r2SCAN meta-GGA run on diamond cubic Si (space group Fd-3m), O on Si's site, charge 0, C2v symmetry, local vibrational mode: the 2nd highest of 2, mostly of atoms other than the defect's O finished: harmonic frequency ω = 547 cm-1, harmonic vibrational frequency (64-site supercell, single k-point) = 545 cm-1, harmonic vibrational frequency with ¹⁸O substituted for ¹⁶O at the defect O atom = 545 cm-1
r2SCAN+rVV10 run on (0001)-oriented β-Si₃N₄ with 6.0 NH₂ and 6.0 NH surface species per nm², band of the antisymmetric N-H stretch of NH2 bonded to Si (one mode per cell) at the reacting site before the step N-MoF5* + N2H4 → N-MoF4(NHNH2)* + HF (earlier: MoF6 binds at N-H and loses F as HF; one surface proton had also moved), computational cell 1.5 nm² in area (remark: such values missed their lab check in r2SCAN+rVV10) finished: harmonic frequency ω = 3591 cm-1, anharmonic vibrational frequency in the Morse approximation = 3433 cm-1, ω_harm (D in place of H) = 2646 cm-1
rev-vdW-DF2 run on a-SiO₂ with 4.1 surface OH sites per nm², band of the Si-O stretch of OH bonded to Si (mixed with the motion of the slab's own bonds; one mode per cell) at the reacting site after the step O-H* + SiPh(OMe)3 → O-SiPh(OMe)2* + MeOH, computational cell 1.5 nm² in area (remark: such values missed their lab check in r2SCAN+rVV10; one small patch, and a learned potential made the glass; the product may have lower forms) finished: harmonic frequency ω = 938 cm-1
r2SCAN+rVV10 run on HfO₂(1̄11) (monoclinic, hydroxylated, terminal OH 2.3/nm², bridging OH 2.3/nm²), band of the bend of OH bonded to Hf (one mode per cell) at the reacting site before the step OH* + aniline → NHPh* + H2O, computational cell 1.3 nm² in area (remark: such values missed their lab check in r2SCAN+rVV10) finished: harmonic frequency ω = 689 cm-1